WSi2 [I4/mmm], Cu on Si's site; PBEsol on r²SCAN geometries (remark: not checked against measurements; may not be converged with the cell's size); solution energy of Cu relative to bulk Cu and bulk Si: 1.24 eV
gaseous GaEt⁺, doublet, cation of: ethylgallium; ωB97X-D3(BJ); Ga–C distance (center to ligand): 2.175 Å
a-SiO$_2$ in the dried state (surface concentration of free OH: 1.4/nm²) with Si sites that are strained and exposed, B2H6 adsorbed, 1.45 nm² supercell; r²SCAN+rVV10 (remark: one patch of a glass that a learned potential made; the slab has a lower form); change in the cell's dipole moment on adsorption (positive if its positive end points outward): 0.03 e Å; ΔZPE for adsorption: 0.02 eV; molar entropy of adsorption (harmonic) at 250 °C and 1 bar: -113 J/(mol K)
Al$_2$Cu [I4/mcm, No. 140], at stoichiometry; RPBE + transition-state theory with r²SCAN vibrations (remark: the same calculation in r2SCAN missed its lab check on diffusion in compounds; a lower path may exist); activation energy for net-transport (non-tracer) diffusion of Cu along the c axis at 300 °C: 1.50 eV; log₁₀ of the c-axis Cu diffusivity for net mass transport (not the tracer diffusivity) in cm²/s at 100 °C: -20.1; log₁₀ of the c-axis Cu diffusivity for net mass transport (not the tracer diffusivity) in cm²/s at 300 °C: -13.1; log₁₀ of the c-axis Cu diffusivity for net mass transport (not the tracer diffusivity) in cm²/s at 400 °C: -11.2
gaseous Ta(tBu)F4, name: (tert-butyl)tetrafluorotantalum; B2GP-PLYP-D3(BJ)//ωB97X-D3(BJ) (remark: not checked against measurements); vertical IE: 10.20 eV; first adiabatic ionization energy: 8.74 eV; vertical EA: 0.30 eV; adiabatic EA: 0.92 eV; anion vertical electron detachment energy (VEDE): 1.80 eV
isolated Sb adatom on Cu(111); GGA-PBEsol (remark: the same calculation in r2SCAN+rVV10 missed its lab check on barriers); surface migration energy by the hopping mechanism, easiest direction: 0.037 eV
bare W(110), N atom (bonded to 2 C, and to W of the surface) of intact adsorbed pyridine, coverage 0.88 per nm²; PBEsol ΔSCF on r²SCAN+rVV10 geometries (remark: not checked against measurements); core-level N 1s binding-energy shift (relative to N bonded to 2 C in gaseous pyridine, after adding the adsorbate-free surface's work function): -1.58 eV
Sr and Hf co-doped wurtzite GaN (4.17% and 4.17% of cation sites, respectively), no applied stress, one SQS realization with cell contents Ga$_{44}$Sr$_2$Hf$_2$N$_{48}$; DFT-LDA (remark: not checked against measurements); longitudinal acoustic velocity along c (open circuit): 7.39 km/s
tetragonal YSi$_2$; r²SCAN; unit-cell parameter a: 3.986 Å; lattice parameter c: 14.486 Å [measured: a = 4.04, c = 13.42 Å (alpha-ThSi2 type)]
substrate-free HfO$_2$ film 6 cation layers thick, cut parallel to the (100) plane of the monoclinic P21/c crystal, under +1.5% biaxial strain, clean surfaces; one-shot HSE06 on r²SCAN+rVV10 orbitals and geometries (remark: not checked against measurements; the k-mesh can miss a band edge); ionisation potential averaged over the two faces: 8.30 eV; E$_{vac}$ − E$_{CBM}$ averaged over both faces: 3.00 eV; calculated energy band gap (counting any surface states): 5.29 eV
gaseous OH⁻, singlet, anion of: hydroxyl radical; ωB97X-D3(BJ); O–H distance: 0.965 Å
amorphous TiO2 with 4.1 OH per nm², reaction O-H* + Ru(EtCp)2 → O-Ru(EtCp)* + EtCpH (Ru(EtCp)2 = bis(ethylcyclopentadienyl)ruthenium) at a full inhibitor layer of acetic acid (bound by AcOH + OH* → C2H3O2* + H2O; 4.1 per nm²), less one molecule per cell,, 1.46 nm² cell, gas at 10 Pa; transition-state theory on rev-vdW-DF2//r²SCAN+rVV10 (remark: not checked against measurements; an unconfirmed saddle; one patch of a glass that a learned potential made; with estimated vibrations); Arrhenius activation energy of the surface reaction starting from the adsorbed state at 250 °C: 2.07 eV; log10 of the forward rate constant from the adsorbed state (s⁻¹) at 250 °C: -7.2; log k$_b$ (base 10, backward reaction, s⁻¹) at 250 °C: 1.0; log10 of the reaction probability at 250 °C: -17.2
AlN(0001) fully covered by NH$_2$ and NH$_3$ in a 3:1 ratio, one per top Al site, reaction N-H* + MoOF4 → N-MoF4(OH)*, in-plane cell area 1.00 nm², pressure of the gas 10 Pa; transition-state theory on HSE06-D3(BJ)//r²SCAN+rVV10 (remark: r2SCAN+rVV10 missed its lab check on sticking probabilities; a lower path may exist; includes a surface proton's move; other bonds change too; the polar slab has an unscreened field; the product can fall back, so it assumes a further step that takes 1 s; with estimated vibrations); log10 of the net turnover frequency in s⁻¹ at 150 °C, neglecting competing reactions: 1.5; log10 of the net turnover frequency in s⁻¹ at 250 °C, neglecting competing reactions: -1.3; log10 of the net turnover frequency in s⁻¹ at 350 °C, neglecting competing reactions: -3.1; log10 of the net turnover frequency in s⁻¹ at 450 °C, neglecting competing reactions: -4.5
bare Ru(0001), AlCl3 adsorbed on a full inhibitor layer of butanethiol (bound by BuSH → C4H9S* + ½ H2; 5.7 per nm²), 1.57 nm² cell; transition-state theory on optB88-vdW//r²SCAN+rVV10 (remark: not checked against measurements; with estimated vibrations); k$_B$ T² d ln k$_{des}$/dT for molecular desorption at 250 °C: 0.47 eV; 150 °C rate constant for desorption as the intact molecule, as log10(k/s⁻¹): 11.4; 250 °C rate constant for desorption as the intact molecule, as log10(k/s⁻¹): 12.5
gaseous Zr(NMe2)2(OH)2⁺, doublet, cation of: bis(dimethylamido)dihydroxozirconium; ωB97X-D3(BJ); highest dimethylamido-group spin population (Hirshfeld): 0.87; integrated spin density per hydroxyl ligand (Hirshfeld partitioning): 0.00
Sr3Al2Si2 [Immm], r2SCAN structure, axes a < b < c; GGA-PBEsol; ρ₀λ product along a (constant mean free path approximation): 22.4 ×10⁻¹⁶ Ω m²; ρλ along the b axis at constant λ: 37.3 ×10⁻¹⁶ Ω m²; resistivity–mean free path product for transport along c, constant-λ approximation: 290 ×10⁻¹⁶ Ω m²; ρλ product (constant mean free path, from the direction-averaged conductivity): 40.0 ×10⁻¹⁶ Ω m²
H-covered In0.5Ga0.5P(001)-2×2, loss peak (mostly the P-H stretch of PH bonded to Ga, In and P) in the infrared difference spectrum (after less before, reacting groups only, field normal to the surface, 20 cm-1 line width) of the step PH3(g) + H* → PH2* + H2(g) (at a surface P atom; with one H on each dimer), cell area 1.3 nm²; r²SCAN+rVV10 (remark: not checked against measurements; the product may have lower forms); decrease in IR intensity per cell (single-line equivalent, matched by peak height): 1.4 km/mol
clean Si(001)-(2×1) surface, reaction SbH3(g) → SbH2* + H* (dissociative adsorption; SbH2 goes to the Ge atom and H to the Si atom) at neighbouring atoms of two dimers in one row (bare Si and bare Ge), 2.36 nm² surface cell; RPBE//r²SCAN+rVV10 (remark: not checked against measurements; the adsorbed state is at another site); precursor-state adsorption energy before reaction (negative = bound): -0.40 eV
alpha-Al2O3 [R-3c], Fe on Al's site, charge -1, spin 2, about C1 symmetry, nucleus: Al with 6 O at 1.86 to 1.98 Å, 3.43 Å from the atom with the most spin; HSE (remark: the isotropic part lacks core polarization); ²⁷Al principal hyperfine constant A$_{ii}$ (smallest in magnitude): 1.23 MHz; ²⁷Al principal hyperfine constant A$_{ii}$ (middle in magnitude): 1.35 MHz; ²⁷Al principal hyperfine constant A$_{ii}$ (largest in magnitude): 3.09 MHz
interstitial H in amorphous In-Ga-Zn-O with an In:Ga:Zn atomic ratio of 1:3:6; HSE (remark: a learned potential made the glass; not checked against measurements; in r2SCAN it would probably ionise first at some sites); σ of the lowest single-hop E$_m$ over sites (H transfer from metal to metal, charge -1): 0.39 eV
bare TiN(100), ordered monolayer of the carboxylic acid C11H5F17O2 (R-COOH → RCOO* + ½ H2, R = 1H,1H,2H,2H-perfluorodecyl), 3.2 molecules per nm², 2 per cell; r²SCAN+rVV10 on rev-vdW-DF2 geometries (remark: not checked against measurements); per-molecule reaction energy ΔE$_r$ (from the uncoated surface and gaseous reactant, ΔE$_r$ < 0 favorable): -3.28 eV; work function of the surface without the monolayer: 2.79 eV
P21/c HfO$_2$ with 12.5% of the cations replaced by Y and 12.5% by Nb, no applied stress, one SQS realization with cell contents Hf$_{24}$Y$_4$Nb$_4$O$_{64}$; GGA-PBEsol; one third of the trace of the static dielectric tensor at fixed strain: 20.1; ε$_{min}$^S (static, smallest principal value): 16.2; second-largest principal static permittivity at constant strain: 20.8; largest principal static dielectric constant at fixed strain: 23.3
the gas-phase dissociative ionization e⁻ + NbO(NH2) → Nb(NH2) + O⁺ + 2 e⁻; B2GP-PLYP-D3(BJ)//ωB97X-D3(BJ) (remark: not checked against measurements); thermodynamic energy threshold E$_{thr}$ at 0 K: 21.18 eV
the gas-phase dissociative electron attachment e⁻ + BHEt → BH + C2H5⁻; PBE0-D3(BJ)//ωB97X-D3(BJ) (remark: not checked against measurements); thermodynamic energy threshold E$_{thr}$ at 0 K: 4.10 eV